First-principles data

| compound | case | theory | remark | result |
|---|---|---|---|---|
| a-In2O3 | In atom (bonded to 6 O; 3.91 Å from the defect) at an O vacancy (charge +2; the missing O was bonded to 3 In; nearest metals In at 2.1 Å, In at 2.1 Å, In at 2.3 Å, In at 3.5 Å and In at 3.6 Å) | r2SCAN | such values missed their lab check, which had only other elements; a learned potential made the glass; includes a lasting rearrangement of the glass | ¹¹⁵In NQCC (C_Q) 214 MHz; asymmetry parameter η of the electric field gradient tensor 0.40 |
| polycrystalline bcc W interconnect line with a 1 nm nonconducting liner | trench twice as deep as wide, 295 K, diffuse walls, grain length a third of the conductor's width | LAK + a Boltzmann-Landauer line model | not checked against measurements; some of the line model's inputs missed their lab checks | R_line per unit length at trench CD = 12 nm 2970 Ω/μm |